Q³ α-cristobalite SiO2(101) surface (4.9 SiOH nm⁻²), band of the antisymmetric C-H stretch of CH3 bonded to Si (4 modes per cell) at the reacting site after the step O-H* + SiMe3(OEt) → O-SiMe2(OEt)* + CH4, 1.6 nm² cell; r2SCAN+rVV10 (remark: the product may have lower forms); average interatomic distance in the bonds that stretch 1.094 Å; interatomic force constant along the bond axis, from the Cartesian Hessian 30.1 eV/Å²